Simulation summary

low-density a-InGaZnO4 (ρ = 5.24 g/cm³), In atom (with a share of the trapped electrons; neighbours O at 2.03, 2.19 and 2.20 Å; nearest metal In at 2.77 Å; 1.98 Å from the defect) at an O vacancy (charge 0; the missing O was bonded to 3 In and 1 Zn; nearest metals In at 1.5 Å, In at 2.0 Å, Zn at 2.8 Å, In at 2.8 Å and In at 3.3 Å) by r2SCAN (remark: not checked against measurements; a learned potential made the glass; with the core hole its sign may differ) => initial-state In 1s binding-energy shift (relative to its element's mean in the defect-free film) 0.18 eV, initial-state In 1s binding-energy shift (relative to the same atom without the defect) 0.16 eV